Calculated properties

| Compound | System | Method | Ground-state partial charge on tellurium from Bader analysis [e] | Shift in the QTAIM atomic charge of Te from its value in the defect-free crystal [e] |
|---|---|---|---|---|
| zinc blende CdTe | F_Te defect, charge +1, atom: Te with 4 Cd at 2.76 to 2.87 Å, 5.4 Å from the defect | DFT-r2SCAN | -0.58 | 0.02 |